- CdGeTeO6 (P312), neutral Te interstitial, 27-atom cell, from the pure elements: BEEF-vdW (remark: doubtful: it includes the strain energy of another functional's geometry) defect formation enthalpy ΔH$_{f}$ 5.49 eV
- AlNi$_{6}$Te$_{2}$ (Cm), neutral vacancy on the aluminum sublattice ($\mathrm{V_{Al}}$), vs. pure elements, 36 atoms/cell: LDA (remark: doubtful: it includes the strain energy of another functional's geometry) defect formation enthalpy ΔH$_{f}$ 4.43 eV